DFT results

1. alpha-quartz silica [P3$_2$21, trigonal], complex of a B-on-Si substitution and a S-on-O substitution (BSi–SO), charge 0, spin 1/2, about C1 symmetry, nucleus: O with 1 B at 1.37 Å and 1 Si at 1.60 Å, 2.96 Å from the atom with the most spin: PBEsol on HSE06 geometries isotropic hyperfine parameter a for ¹⁷O -2.93 MHz, ¹⁷O anisotropic hfi parameter (A∥ − a)/2 -5.29 MHz, ¹⁷O nuclear quadrupole coupling e²Qq/h -5.97 MHz, Voronoi atomic spin population ρ 0.034 electrons
2. amorphous indium gallium oxide with an atomic In:Ga ratio of 2:1, O atom (bonded to 2 In and 1 Ga; 3.68 Å from the defect) at interstitial H (charge +1; as a hydroxyl; nearest metals In at 2.4 Å, In at 2.4 Å, In at 3.0 Å, Ga at 3.1 Å and Ga at 3.1 Å): r²SCAN (remark: such values missed their lab check; a learned potential made the glass) C_Q (e²qQ/h) of ¹⁷O 3.27 MHz, quadrupolar asymmetry 0.57